DFT results

compound & case & theory & remark & E$_{B}$(I 3d5/2) − E$_{B}$(I 3d5/2, I bonded to Si in SiH$_{2}$I$_{2}$ gas) [eV] \\
\hline
hydroxylated m-ZrO$_{2}$($\bar{1}$11) at a bridging OH coverage of 4.5 nm⁻² & I atom (bonded to Si, and to Zr of the surface; accepting 2 H bonds from O) of intact adsorbed SiH2I2, coverage 0.75 per nm² & HSE06 ΔSCF on r2SCAN+rVV10 geometries & not checked against measurements; at best metastable, as a reacted form is lower; a bond of the surface opens & -3.04 \\